Simulation summary

In2GaAlSe6 in P-6m2
functional: DFT (PBEsol)
remark: without LO-TO splitting
top optical phonon: 353 cm-1

Ni₂PAsSe₆ in Cm
functional: rev-vdW-DF2
lattice constant a: 6.231 Å
lattice constant b: 10.78 Å
lattice constant c: 6.468 Å
density: 5.529 g/cm³
mean distance to the nearest neighbour: 2.352 Å
β of the conventional cell: 105.5 °

antiperovskite La₃InN in Pm-3m, ε_biax = -1% in the (001) plane
functional: DFT (PBEsol)
density of states within about 0.2 eV of the Fermi level: 0.515 states/eV per atom
energy relative to the unstrained cell: 2.789 meV/atom
mean in-plane stress, positive in tension: -1.682 GPa

Sc₄InN₅ in R-3m
functional: DFT (PBE)
remark: doubtful: it includes the strain energy of another functional's geometry
energy of formation: -1.45 eV/atom

SnGeSTe in R3m
functional: r²SCAN+rVV10
energy of formation: -0.24 eV/atom

Mn₃Ge in Pm-3m
functional: DFT (PBE)
volume: 12.2 Å³/atom

Pb3Ge8C in Pm
functional: PET-OMat-S (machine-learned potential)
volume: 25.8 Å³/atom

Ti12BCSi4 in P-62m, +0.8% biaxial strain in the (0001) plane
functional: SevenNet-l3i5 (machine-learned potential)
volume: 14.6 Å³/atom

BaSrMg₄Bi₄ in P-3m1, uniaxial [1-100] strain of +1.2%
functional: DFT (PBE)
volume: 34.0 Å³/atom

B2 cobalt monoaluminide in Pm-3m, under biaxial strain of +1% in the (001) plane, other dimensions fixed
functional: DFT (PBE)
remark: without LO-TO splitting
top optical phonon: 316 cm-1

Mn₇Pt₁₅Zn₆ in P-3m1
functional: DFT (PBE)
lattice constant a: 5.531 Å
lattice constant c: 15.80 Å

Ga₅InN₆ in P3m1, ε_biax = +0.5% in the (0001) plane
functional: HSE06@PBE
calculated smallest direct gap: 1.950 eV

gamma-Ge3N4 in Fd-3m, -1% uniaxial strain along [110]
functional: PET-OMAD-S (machine-learned potential)
volume: 9.9 Å³/atom

Ga₂InP₂As in P3m1, 6 GPa
functional: GW (G0W0 from LDA)
calculated band gap: 0.89 eV

ScNbO₄ (scandium orthoniobate) in P-4m2, 3 GPa
functional: PET-OMat-S (machine-learned potential)
volume: 10.8 Å³/atom

AuZn₂ in I4/mmm, uniaxial [110] strain of +1.5%
functional: DFT (PBEsol)
remark: doubtful
energy relative to the unstrained cell: 1.182 meV/atom

TaSe₂ (tantalum(IV) selenide), sheet
functional: DFT (PBE)
density of states within about 0.2 eV of the Fermi level: 0.811 states/eV per atom
mean in-plane Young's modulus of the sheet: 86.24 N/m

LiHAs₂O₆ in R32
functional: PBE+D3
energy of formation: -0.96 eV/atom

CdGe₂Te₃ in P-3m1
functional: DFT (PBE)
volume: 27.5 Å³/atom

HfZr₃O₈ in Amm2, ε_biax = -1% in the (010) plane
functional: DFT (r2SCAN)
volume: 11.1 Å³/atom

Sr4Bi2PN in Amm2
functional: DFT (r2SCAN)
energy of formation: -0.83 eV/atom

WMoAl₁₀ in P312, uniaxial [1-100] strain of -0.75%
functional: optB88-vdW
density of states within about 0.4 eV of the Fermi level: 0.180 states/eV per atom

cinnabar mercury(II) telluride, ε_biax = -2% in the (0001) plane
functional: PET-OMat-S+D3(BJ) (machine-learned potential)
lowest optical phonon at the zone centre (negative if imaginary): 29.85 cm⁻¹

Ge₅SnN₈ in Pm
functional: rev-vdW-DF2
remark: doubtful: it includes the strain energy of another functional's geometry
energy of formation: 0.00 eV/atom

Hf₂N₂S in P6₃/mmc, ε_biax = -1.5% in the (0001) plane
functional: r²SCAN+rVV10
calculated smallest direct gap: 2.456 eV

PtCu5Al2 in R-3m, at 2 GPa
functional: DFT (r2SCAN)
volume: 12.4 Å³/atom

WTaGe₂Si₂ in P4mm
functional: DFT-LDA
remark: doubtful: it includes the strain energy of another functional's geometry
energy of formation: -0.28 eV/atom

Al₂B₂N₃P in Pmm2
functional: rev-vdW-DF2
mean electron mass: 0.45 m_e

AgIn in C2/m, ε_biax = -1.5% in the (001) plane
functional: DFT (PBEsol)
remark: doubtful
energy relative to the unstrained cell: 2.836 meV/atom

CeNO₄ in Cmcm
functional: MACE-MPA-0 (machine-learned potential)
volume: 17.3 Å³/atom

Ga₄NPAs₂ in Ama2
functional: GFN1-xTB (tight binding)
energy relative to the I-4 order: 2.669 meV/atom

CaCoO2 in P4/mmm, +2% uniaxial strain along [100]
functional: DFT (PBE)
density of states within about 0.2 eV of the Fermi level: 0.759 states/eV per atom
mean Fermi velocity: 2.723 10⁵ m/s
spin polarisation near the Fermi level: -74.79 %
largest spin moment on one atom: 1.761 μB
energy relative to the unstrained cell: 2.340 meV/atom
uniaxial stress, positive in tension: 2.781 GPa